We ran ωB97M-V/C-PCM//B3LYP-D4 on the aqueous-phase reaction between H₂O and Ge(GeH₃)₄ forming GeH₄ and Ge(OH)(GeH₃)₃ (1 M undissociated species in pure water, implicit solvent only) (remark: checked against only a few measurements) and found that its ΔrG(25 °C) is 23.1 kJ/mol.
When the aqueous-phase reaction between H₂O₂ and SiH₂(OH)(SnH₃) forming H₂O and SiH₂(OH)(OSnH₃) (1 M undissociated species in pure water, implicit solvent only) is calculated with DLPNO-CCSD(T)/CBS//B3LYP-D4 plus ωB97M-V/SMD solvation (remark: checked against only a few measurements), the ΔrG(25 °C) is -470.6 kJ/mol.
When the reaction SiF₃(N(SiH₃)₂) + H₂O₂ = SiF₃(OOH) + SiH₃(NHSiH₃) (aqueous, as written) (1 M undissociated species in pure water, implicit solvent only) is calculated with r2SCAN-D4/SMD//B3LYP-D4 (remark: checked against only a few measurements), the ΔrG(25 °C) is -3.1 kJ/mol.
We ran ωB97M-V/C-PCM//B3LYP-D4 on the aqueous-phase reaction between Si(NH₂)₃(NHCH₃) and HF forming CH₃(NH₂) and SiF(NH₂)₃ (1 M undissociated species in pure water, implicit solvent only) (remark: checked against only a few measurements) and found that its ΔrG(25 °C) is -98.2 kJ/mol.
We ran ωB97M-V/C-PCM//B3LYP-D4 on the aqueous reaction HF + H9FN6Si4 (SMILES F[Si]12N[SiH]3N[SiH](N[SiH](N3)N1)N2) → H10F2N6Si4 (SMILES N[SiH]1N[SiH]2N[SiH](N1)N[Si](F)(F)N2) (1 M undissociated species in pure water, implicit solvent only) (remark: checked against only a few measurements) and found that its ΔrG(25 °C) is -134.0 kJ/mol.
When the aqueous-phase reaction between NH₂OH and Si(OH)₂(SiH₃)₂ forming Si(OH)₂(ONH₂)(SiH₃) and SiH₄ (1 M undissociated species in pure water, implicit solvent only) is calculated with LC-ωPBE-D3(BJ)/SMD//B3LYP-D4 (remark: checked against only a few measurements), the ΔrG(25 °C) is -100.3 kJ/mol.
We ran LC-ωPBE-D3(BJ)/SMD//B3LYP-D4 on the aqueous reaction HOOCCOOH + Zn(OH)(OSn(OH)3)(H2O)2 → Sn(OH)3(OC(O)(C(O)(OH))) + Zn(OH)2(H2O)2 (1 M undissociated species in pure water, implicit solvent only) (remark: checked against only a few measurements) and found that its ΔrG(25 °C) is -3.7 kJ/mol.
When the reaction of W(O)₂(OH)(OW(O)₂(OH)) with HF in water to yield W(O)₂F(OH) and W(O)₂(OH)₂ (1 M undissociated species in pure water, implicit solvent only) is calculated with r2SCAN-D4/SMD//B3LYP-D4 (remark: checked against only a few measurements; the continuum hydrates HF too weakly), the ΔrG(25 °C) is -14.9 kJ/mol.
When the aqueous-phase reaction between Si(OH)(NH₂)₂(NHSiH₃) and H₂O forming SiH₃(NH₂) and Si(OH)₂(NH₂)₂ (1 M undissociated species in pure water, implicit solvent only) is calculated with PBE0-D3(BJ)/SMD//B3LYP-D4 (remark: checked against only a few measurements), the ΔrG(25 °C) is -37.1 kJ/mol.
We ran PBE0-D3(BJ)/SMD//B3LYP-D4 on the aqueous reaction H2O + SiF(OH)2(OSiF3) → SiF3(OH) + SiF(OH)3 (undissociated molecules at 1 mol/L in pure water, no explicit solvent) (remark: checked against only a few measurements) and found that its ΔrG(25 °C) is -3.7 kJ/mol.
When the aqueous reaction Si(CH3)3(OSi(OH)3) + H2SO4 → Si(CH3)3(OS(O)2(OH)) + Si(OH)4 (undissociated molecules at 1 mol/L in pure water, no explicit solvent) is calculated with ωB97M-V/SMD//B3LYP-D4 (remark: checked against only a few measurements), the ΔrG(25 °C) is -6.1 kJ/mol and the Eel(products) − Eel(reactants) is -4.0 kJ/mol.
When the aqueous-phase reaction between Cl₂ and In(OH)₂(AsH₂)(H₂O) forming AsH₂Cl and InCl(OH)₂(H₂O) (1 M undissociated species in pure water, implicit solvent only) is calculated with DLPNO-CCSD(T)/CBS//B3LYP-D4 plus ωB97M-V/SMD solvation (remark: checked against only a few measurements), the ΔrG(25 °C) is -259.7 kJ/mol.
When the aqueous-phase reaction between H₂O₂ and SiH₃(GeH₃) forming H₂O and GeH₂(OH)(SiH₃) (1 M undissociated species in pure water, implicit solvent only) is calculated with PBE0-D3(BJ)/SMD//B3LYP-D4 (remark: checked against only a few measurements), the ΔrG(25 °C) is -346.1 kJ/mol.
We ran PBE0-D3(BJ)/SMD//B3LYP-D4 on the aqueous reaction Si(OCH3)3(CH=CH2) + H2O → Si(OH)(OCH3)2(CH=CH2) + CH3OH (1 M undissociated species in pure water, implicit solvent only) (remark: checked against only a few measurements) and found that its ΔrG(25 °C) is -9.4 kJ/mol.
When the aqueous-phase reaction between H₂O₂ and SiF(OH)₃ forming HF and Si(OH)₃(OOH) (1 M undissociated species in pure water, implicit solvent only) is calculated with DLPNO-CCSD(T)/CBS//B3LYP-D4 plus ωB97M-V/SMD solvation (remark: checked against only a few measurements; the continuum hydrates HF too weakly), the ΔrG(25 °C) is 57.8 kJ/mol.
When the aqueous-phase reaction between H₂O₂ and In(OH)₂(NH₂)(H₂O) forming In(OH)₂(ONH₂)(H₂O) and H₂O (1 M undissociated species in pure water, implicit solvent only) is calculated with ωB97M-V/C-PCM//B3LYP-D4 (remark: checked against only a few measurements), the ΔrG(25 °C) is -75.5 kJ/mol.
We ran LC-ωPBE-D3(BJ)/SMD//B3LYP-D4 on the aqueous reaction H2O + H16Si10 (SMILES [SiH2]1[SiH]2[SiH2][SiH]3[SiH2][SiH]1[SiH2][SiH]([SiH2]2)[SiH2]3) → H16OSi10 (SMILES O[Si]12[SiH2][SiH]3[SiH2][SiH]([SiH2][SiH]([SiH2]3)[SiH2]1)[SiH2]2) + H2 (1 M undissociated species in pure water, implicit solvent only) (remark: checked against only a few measurements) and found that its ΔrG(25 °C) is -33.0 kJ/mol.
We ran PBE0-D3(BJ)/SMD//B3LYP-D4 on the aqueous-phase reaction between HCl and Ti(OH)₃(NH₂) forming NH₃ and TiCl(OH)₃ (1 M undissociated species in pure water, implicit solvent only) (remark: checked against only a few measurements) and found that its ΔrG(25 °C) is -52.9 kJ/mol.
We ran DLPNO-CCSD(T)/CBS//B3LYP-D4 plus ωB97M-V/SMD solvation on the reaction of Zr(OH)₃(OZrF(OH)₂) with HCl in water to yield ZrFCl(OH)₂ and Zr(OH)₄ (1 M undissociated species in pure water, implicit solvent only) (remark: checked against only a few measurements) and found that its ΔrG(25 °C) is -22.6 kJ/mol.
We ran LC-ωPBE-D3(BJ)/SMD//B3LYP-D4 on the formation of Ga(OH)₂(NH₂)(H₂O) and GaF(OH)₂(H₂O) from HF and Ga(OH)₂(NHGa(OH)₂(H₂O))(H₂O) in aqueous solution (1 M undissociated species in pure water, implicit solvent only) (remark: checked against only a few measurements; the continuum hydrates HF too weakly) and found that its ΔrG(25 °C) is -52.5 kJ/mol.
We ran ωB97M-V/C-PCM//B3LYP-D4 on the reaction of Ti(OH)₃(NHTi(OH)₃) with HBr in water to yield Ti(OH)₃(NH₂) and TiBr(OH)₃ (1 M undissociated species in pure water, implicit solvent only) (remark: checked against only a few measurements) and found that its ΔrG(25 °C) is -112.9 kJ/mol.
We ran PBE0-D3(BJ)/SMD//B3LYP-D4 on the aqueous conversion of Si(OH)₃(CH₃) and H₃PO₄ into CH₄ and Si(OH)₃(OP(O)(OH)₂) (1 M undissociated species in pure water, implicit solvent only) (remark: checked against only a few measurements) and found that its ΔrG(25 °C) is -86.7 kJ/mol.
We ran PBE0-D3(BJ)/SMD//B3LYP-D4 on the aqueous exchange reaction with reactants H₃PO₄ + Si(OH)₃(N(SiH₃)₂) and products Si(OH)₃(OP(O)(OH)₂) + SiH₃(NHSiH₃) (1 M undissociated species in pure water, implicit solvent only) (remark: checked against only a few measurements) and found that its ΔrG(25 °C) is -30.3 kJ/mol.
We ran LC-ωPBE-D3(BJ)/SMD//B3LYP-D4 on the aqueous-phase reaction between H₂O and Si(GeH₃)₃(SiH₂OH) forming SiH₂(OH)₂ and SiH(GeH₃)₃ (1 M undissociated species in pure water, implicit solvent only) (remark: checked against only a few measurements) and found that its ΔrG(25 °C) is -87.2 kJ/mol.
We ran DLPNO-CCSD(T)/CBS//B3LYP-D4 plus ωB97M-V/SMD solvation on the aqueous-phase reaction between HF and Si(OH)₃(OSiH₃) forming SiH₃(OH) and SiF(OH)₃ (1 M undissociated species in pure water, implicit solvent only) (remark: checked against only a few measurements; the continuum hydrates HF too weakly) and found that its ΔrG(25 °C) is -28.0 kJ/mol.
We ran ωB97M-V/SMD//B3LYP-D4 on the aqueous reaction CH3C(O)OOH + SnH3(GeH3) → CH3COOH + SnH3(OGeH3) (undissociated molecules at 1 mol/L in pure water, no explicit solvent) (remark: checked against only a few measurements) and found that its ΔrG(25 °C) is -333.7 kJ/mol and its Eel(products) − Eel(reactants) is -336.8 kJ/mol.
When the reaction of Ti(OH)₃(OTiF(OH)₂) with HCl in water to yield TiFCl(OH)₂ and Ti(OH)₄ (1 M undissociated species in pure water, implicit solvent only) is calculated with ωB97M-V/SMD//B3LYP-D4 (remark: checked against only a few measurements), the ΔrG(25 °C) is -16.5 kJ/mol and the Eel(products) − Eel(reactants) is -0.6 kJ/mol.
When the aqueous-phase reaction between HCl and Si(OH)₃(OSiH₃) forming SiH₃(OH) and SiCl(OH)₃ (1 M undissociated species in pure water, implicit solvent only) is calculated with r2SCAN-D4/SMD//B3LYP-D4 (remark: checked against only a few measurements), the ΔrG(25 °C) is 13.2 kJ/mol.
We ran LC-ωPBE-D3(BJ)/SMD//B3LYP-D4 on the aqueous reaction H2O2 + [Si(OH)3(OAl(OH)3)]⁻ → [Al(OH)3(OOH)]⁻ + Si(OH)4 (undissociated molecules at 1 mol/L in pure water, no explicit solvent) (remark: checked against only a few measurements) and found that its ΔrG(25 °C) is 31.6 kJ/mol.
We ran ωB97M-V/SMD//B3LYP-D4 on the reaction of Zr(OH)₃(OZr(OH)₃) with HBr in water to yield ZrBr(OH)₃ and Zr(OH)₄ (1 M undissociated species in pure water, implicit solvent only) (remark: checked against only a few measurements) and found that its ΔrG(25 °C) is -37.9 kJ/mol and its Eel(products) − Eel(reactants) is -26.0 kJ/mol.
When the aqueous reaction H2O2 + GeH2(OH)(GeH3) → H2O + GeH(OH)2(GeH3) (undissociated molecules at 1 mol/L in pure water, no explicit solvent) is calculated with DLPNO-CCSD(T)/CBS//B3LYP-D4 plus ωB97M-V/SMD solvation (remark: checked against only a few measurements), the ΔrG(25 °C) is -388.4 kJ/mol.
We ran DLPNO-CCSD(T)/CBS//B3LYP-D4 plus ωB97M-V/SMD solvation on the aqueous reaction HF + Zr(OH)3(OHf(OH)3) → HfF(OH)3 + Zr(OH)4 (undissociated molecules at 1 mol/L in pure water, no explicit solvent) (remark: checked against only a few measurements; the continuum hydrates HF too weakly) and found that its ΔrG(25 °C) is -41.0 kJ/mol.